Simulation summary

crystal, space group, system, method, result, lab value
B3N2P, I-4m2, at 12 GPa, hybrid DFT (HSE06), calculated smallest direct gap 2.640 eV, -
hexagonal Li3P, P63/mmc, at 12 GPa, DFT (r2SCAN), calculated smallest direct gap 2.312 eV, -
Sb2ScAlO6, R3m, strained +2.25% in shear between [1-100] and [0001], DFT (r2SCAN), calculated smallest direct gap 3.762 eV, -
Ga3BP4, Pmm2, -, WC, calculated smallest direct gap 0.809 eV, -
K2NiF4-type SnBa2O4, -, +0.5% strain applied along the [001] axis, hybrid DFT (HSE06), "calculated smallest direct gap 4.756 eV; energy relative to the unstrained cell 0.185 meV/atom; uniaxial stress, positive in tension 0.758 GPa", -
Mg2NH, R-3m, -, SCAN, calculated smallest direct gap 2.308 eV, -
Al2O3, P63/mmc, at 8 GPa, DD-r²SCANH, calculated smallest direct gap 8.377 eV, "Al2O3 (hR10, R-3c) at ambient pressure: band gap = 8.7 eV (ceramic, >99% purity)"
AuCa2O2Br, R-3m, -, hybrid DFT (HSE06), calculated smallest direct gap 4.107 eV; hole mass (harmonic mean over directions) 0.855 m_e, -
Zn3MgS2Se2, Amm2, -, DD-PBE0, calculated smallest direct gap 3.078 eV, -
GaCuS2, P-4m2, lattice parameters set to CuGaSe2 values, QSGW, calculated smallest direct gap 1.722 eV, unstrained GaCuS2 (I-42d): band gap = 2.33 eV
WBi2O6, Aea2, "-2.25% [010] uniaxial strain, lateral dimensions fixed", hybrid DFT (HSE06), calculated smallest direct gap 3.207 eV, -
RbNaOsO4, I-4, -, DD-r²SCANH, calculated smallest direct gap 5.138 eV, -
Na3H2At, I4/mmm, -, hybrid DFT (HSE06), calculated smallest direct gap 4.499 eV, -
SnGe3Se3Te, Pm, -, r²SCAN+rVV10, calculated smallest direct gap 0.843 eV, -
LiVTe2, P63/mmc, +1% biaxial strain in the (0001) plane, B1WC, "calculated smallest direct gap 1.096 eV; energy relative to the unstrained cell 1.406 meV/atom; mean in-plane stress, positive in tension 1.268 GPa", -
Ca3SeC3, P-6m2, "+2% (0001) biaxial strain, out-of-plane dimension fixed", hybrid DFT (HSE06), "calculated smallest direct gap 2.647 eV; energy relative to the unstrained cell 7.698 meV/atom; mean in-plane stress, positive in tension 3.201 GPa", -
double perovskite NbAlSr2O6, -, (110) in-plane biaxial strain of +1%, GLLB-SC, calculated smallest direct gap 5.350 eV, -
HfNa2Cs2Te4, C222, -, r²SCAN+D3(BJ), calculated smallest direct gap 2.370 eV, -
Ga2SSe2, Imm2, -, HLE17, calculated smallest direct gap 1.880 eV, -
Al3PAs2, I-4m2, -1% biaxial strain in the (001) plane, M05-2X, calculated smallest direct gap 4.788 eV, -
K3LuBr6, R3, -, hybrid DFT (HSE06), calculated smallest direct gap 5.782 eV, -
ScNa3P2O8, C2/m, -, hybrid DFT (HSE06), calculated smallest direct gap 6.337 eV, -
Ge4SF6, R3, at 3 GPa, r²SCAN+D3(BJ), calculated smallest direct gap 3.340 eV, -
BiAgCaSr, F-43m, -, HSE12s, calculated smallest direct gap 0.209 eV, -
HfLa2SrO6, R3, -, hybrid DFT (HSE06), calculated smallest direct gap 6.103 eV, -
MoInO4F, C2/m, "+3% [001] uniaxial strain, lateral dimensions fixed", optB86b-vdW, calculated smallest direct gap 4.008 eV, -
RbCs3N6I2, P4, -, DFT (LDA), calculated smallest direct gap 4.242 eV, -
AlGa2PAs2, P3m1, -, DFT (r2SCAN), calculated smallest direct gap 1.536 eV, -
AlB2N2P, I-4m2, +1.5% strain applied along the [001] axis, MS2, calculated smallest direct gap 1.722 eV, -
ZnAgKSeS, P-1, lattice parameters set to KAgCdSeS values, DD-r²SCANH, calculated smallest direct gap 3.993 eV, -
Al2SeSTe, Cc, lattice parameters set to Ga2SeSTe values, hybrid DFT (HSE06), calculated smallest direct gap 3.568 eV, -
Mg2Cd3S5, R3m, at 2 GPa, DFT (r2SCAN), calculated smallest direct gap 2.233 eV, -